Calculated properties

Calculations on the Te_Sb–Si_Sb pair in zinc-blende gallium(III) antimonide (q = 0, point group Cs) with RPBE at r2SCAN's lattice yield an average distance between the defect Si and its 4 neighbouring Ga atoms in a supercell of 64 lattice sites sampled at a single k-point of 2.423 Å.
With HSE06 ΔSCF on r2SCAN+rVV10 geometries, we obtain for a surface Hf atom (bonded to 3 O and 4 F, and to N of the adsorbate; 2.0 Å below the adsorbate-free surface's top heavy atom) beside intact adsorbed HNMe2 on fluorinated monoclinic HfO2(-111), with 18.3 F per nm² (coverage 0.76 per nm²) (remark: its lab check passed, but had no case like this; the surface is metastable, as it has a lower form; a bond of the surface opens; less sure for a transition metal in a compound) a XPS chemical shift of Hf 4f7/2 from the substrate component of 1.01 eV.
Calculations on the reaction O-W(NtBu)2(NMe2)* + H2 → O-WH(NtBu)2* + HNMe2 (co-reactant's ligand exchange; following O-H* + W(NtBu)2(NMe2)2 → O-W(NtBu)2(NMe2)* + HNMe2; the grafted W is bonded to one O of the surface) on α-cristobalite SiO2(101) with 4.9 single silanols per nm² (1.63 nm² cell) with transition-state theory on rev-vdW-DF2//r2SCAN+rVV10 (remark: r2SCAN+rVV10 missed its lab check on barriers) yield a log10 of the reaction rate per free site (s⁻¹) from the gas phase at 1 Torr and 100 °C of -14.7, a log10 of the reaction rate per free site (s⁻¹) from the gas phase at 1 Torr and 200 °C of -10.9, a log10 of the reaction rate per free site (s⁻¹) from the gas phase at 1 Torr and 300 °C of -8.3 and a log10 of the reaction rate per free site (s⁻¹) from the gas phase at 1 Torr and 400 °C of -6.6.
With RPBE//rev-vdW-DF2, we obtain for the decomposition of CH3CH2OH* to CH2CH2OH* + H* over Mo(110) in the presence of coadsorbed cyclopentadienyl (Cp) at 2.3 nm⁻² (slab cell with a surface area of 1.75 nm²) (remark: not checked against measurements) a reaction energy with each species adsorbed separately of 0.05 eV.
Calculations on the gas-phase ion-pair formation e⁻ + ScEt2(OH) → ScEt2⁺ (rearranged) + OH⁻ + e⁻ with CCSD(T)//ωB97X-D3(BJ) (remark: not checked against measurements) yield a 0 K thermochemical threshold energy of 9.34 eV.
With r2SCAN, we obtain for vacancy-mediated nickel diffusion in cubic RuTi in No. 221 (substitutional on the Ru site, paired with a Ru vacancy, chemical potentials limited by the elemental phases or spontaneous vacancy formation, competing compounds neglected) (remark: this method missed its lab check; an upper bound; diffusion in real samples may be far faster) an activation energy for diffusion including vacancy formation in the ruthenium-rich limit of 6.96 eV and an activation energy for diffusion including vacancy formation in the titanium-rich limit of 5.26 eV.
With r2SCAN, we obtain for vacancy-mediated platinum diffusion in hexagonal WC (tungsten monocarbide) in No. 187 (substituting for W, as a complex with a vacant W site) (remark: not checked against measurements; activation energies built on it missed their lab check) an in-plane migration barrier, (001) plane of 4.09 eV, an E_m (3D), upper bound of 4.54 eV and an energy of the highest solute–vacancy exchange transition state above the lowest-energy solute–vacancy pair of 3.64 eV.
With RPBE at r2SCAN's lattice, we obtain for vanadium replacing silicon neighboring silicon on the carbon site in 4H-carborundum (4H polytype, 0 charge state, Cs symmetry close to C_3v) a ⟨d(Si–Si)⟩ over 3 Si neighbors of the defect Si of 2.191 Å.